Calculated properties

With r²SCAN+rVV10, we obtain for Na2GaAlTe4 (space group I-4) a Vzz at the Ga nucleus of 2.66 ×10²¹ V/m², an electric field gradient asymmetry η at the gallium nucleus of 0.00, a size of the Ga NMR quadrupolar coupling CQ of 11.0 MHz, a highest nuclear quadrupole resonance frequency of gallium of 5.50 MHz, a Vzz at the Al nucleus of 1.28 ×10²¹ V/m² and an electric field gradient asymmetry η at the aluminum nucleus of 0.00.
With DFT (r2SCAN), we obtain for hexagonal Y3PdZn3Ge2 (space group P-62m) a Ge 4s orbital occupancy per atom of 1.4, a germanium 4s band centre (filled states only, Fermi level at zero) of -8.81 eV, a Ge 4p orbital occupancy per atom of 3.5 and a germanium 4p band centre (filled states only, Fermi level at zero) of -2.53 eV.
Calculations on tetragonal V2MnRu5 (space group I4/mmm) with DFT (r2SCAN) yield a ratio of absorption cross-section to particle volume for a small sphere suspended in water at wavelengths of 400 to 700 nm of 7.5 μm²/μm³ and a ratio of absorption cross-section to particle volume for a small sphere suspended in water at wavelengths of 700 to 1350 nm of 2.7 μm²/μm³.
Calculations on cubic Fr2NaScBr6 (space group Fm-3m) with r²SCAN+rVV10 yield a Vzz at the Fr nucleus of 0.00 ×10²¹ V/m², a Vzz at the Na nucleus of 0.00 ×10²¹ V/m², a Vzz at the Sc nucleus of 0.00 ×10²¹ V/m², a Vzz at the Br nucleus of 13.0 ×10²¹ V/m², an electric field gradient asymmetry η at the bromine nucleus of 0.00 and a size of the Br NMR quadrupolar coupling CQ of 97.1 MHz.